With r²SCAN, we obtain for amorphous TiB2 with one added K atom (initially placed in the largest voids and relaxed, averaged over sites) (remark: a learned potential made the glass) a net atomic charge of K at its resting site from Bader analysis of 0.57 e, an atoms-in-molecules (AIM) volume of K at its stable site of 13.1 Å³, a magnetic moment of K at rest of 0 μ_B and an equilibrium distance between K and the closest atom of 2.44 angstrom.
Calculations on potassium diffusing by the vacancy mechanism in TiSi (Pnma, no. 62) (on the Si site, paired with a V_Si, axes b < c < a) with r²SCAN (remark: in the lowest pair an atom of Ti has filled the Si vacancy and left its own site empty) yield a Q_Bader(K), lowest-energy state of 0.51 e, a magnetic moment of K in the lowest-energy state of 0 μ_B, a relaxation volume in the lowest-energy state of 9.6 Å³, a shortest K–Ti interatomic distance in the most stable configuration of 2.65 angstrom and a shortest K–Si interatomic distance in the most stable configuration of 2.97 angstrom.
Calculations on an extra K atom in amorphous Ru70Ta30 (relaxed from the largest voids, mean over sites) with r²SCAN (remark: a learned potential made the glass) yield a QB(K) at the TS of the lowest-Ea hop of 0.53 e, a volume enclosed by the zero-flux surfaces around K at the lowest-barrier hop's saddle point of 13.7 Å³, a magnetic moment on K at the transition state for the lowest-energy-barrier hop of 0 μ_B and a nearest-neighbor distance of K at the saddle point of the lowest-barrier hop of 2.63 angstrom.
With r²SCAN, we obtain for an K atom occupying an W site in amorphous Ta40W35Si25 (arithmetic mean over sites) (remark: a learned potential made the glass) a Bader partial charge of potassium of 0.42 e, a Bader atomic volume of K of 12.8 Å³, a K magmom of 0 μ_B and a minimum interatomic distance to K of 2.60 angstrom.